Calculated properties

r2SCAN ΔSCF on r2SCAN+rVV10 geometries gives a surface Co atom (bonded to 7 Si, and to Ti of the adsorbate; 0.6 Å below the adsorbate-free surface's top heavy atom) beside intact adsorbed Ti(NMe2)4 on bare CoSi2(111), ending in a Si-Co-Si trilayer (coverage 0.91 per nm²) (remark: its lab check passed, but had no case like this) a Co 2p3/2 chemical shift referenced to the substrate's own Co 2p3/2 line of -0.19 eV, an initial-state contribution to the Co 2p3/2 core-level shift relative to the substrate peak of -0.11 eV and a final-state term of ΔEB(Co 2p3/2) relative to the substrate peak of -0.08 eV.

RPBE ΔSCF on r2SCAN+rVV10 geometries predicts that a surface Co atom (bonded to 9 Co, and to S of the adsorbate; 0.1 Å above the adsorbate-free surface's top heavy atom) beside reacted H2S (split into S (on Co) and 2 × H (on Co)) on bare Co(0001) surface (surface coverage 1.19 nm⁻²) (remark: other products may be lower; about the mean of a spin-split line) has a Co 2p3/2 chemical shift referenced to the substrate's own Co 2p3/2 line of -0.04 eV.

r2SCAN ΔSCF on r2SCAN+rVV10 geometries gives a Co atom (in C6H5CoO; bonded to 6 C, and to 2 Mo of the surface) of the adsorbed product of the step CoCp(CO)2 → Co(C5H5)(CO)* + CO* on bare Mo(110) surface (surface coverage 0.89 nm⁻²) (remark: not checked against measurements; the product may have lower forms; less sure for a transition metal in a compound) a core-level Co 2p3/2 binding-energy shift (relative to Co bonded to 7 C in gaseous CoCp(CO)2, after adding the adsorbate-free surface's work function) of -3.01 eV, an initial-state part of the Co 2p3/2 shift (relative to Co bonded to 7 C in gaseous CoCp(CO)2, after adding the adsorbate-free surface's work function) of 0.29 eV and a final-state (screening) part of the Co 2p3/2 shift (relative to Co bonded to 7 C in gaseous CoCp(CO)2, after adding the adsorbate-free surface's work function) of -3.30 eV.

r2SCAN ΔSCF on r2SCAN+rVV10 geometries predicts that a Co atom (bonded to 6 O) of gaseous tris(acetylacetonato)cobalt (Co(acac)3) (isolated molecule) (remark: functionals disagree widely; less sure for a transition metal in a compound) has a core-level Co 2p3/2 binding-energy shift (relative to Co bonded to 7 C in gaseous CoCp(CO)2) of 0.15 eV, an initial-state part of the Co 2p3/2 shift (relative to Co bonded to 7 C in gaseous CoCp(CO)2) of 0.25 eV and a final-state (screening) part of the Co 2p3/2 shift (relative to Co bonded to 7 C in gaseous CoCp(CO)2) of -0.10 eV.

PBEsol ΔSCF on r2SCAN+rVV10 geometries gives a Co atom (bonded to 7 C) of intact adsorbed CoCp(CO)2 on pristine (0001) facet of α-phase Al2O3 (surface coverage 0.73 nm⁻²) (remark: not checked against measurements; less sure, as electrons probably drifted into a level that the hole pulls down; less sure for a transition metal in a compound) a core-level Co 2p3/2 binding-energy shift (relative to Co bonded to 7 C in gaseous CoCp(CO)2) of 0.52 eV.

PBEsol ΔSCF on r2SCAN+rVV10 geometries gives a Co atom (in C10H9Co2O4; bonded to 4 C and Co, and to 2 Al and 2 Ru of the surface) of reacted dicobalt hexacarbonyl tert-butylacetylene (split into C10H9Co2O4 (on Al and Ru), 2 × CO (on Ru) and H (on Ru)) on clean RuAl(110) (surface coverage 1.00 nm⁻²) (remark: not checked against measurements; other products may be lower; less sure for a transition metal in a compound) a core-level Co 2p3/2 binding-energy shift (relative to Co bonded to 5 C and Co in gaseous CCTBA, after adding the adsorbate-free surface's work function) of -3.00 eV.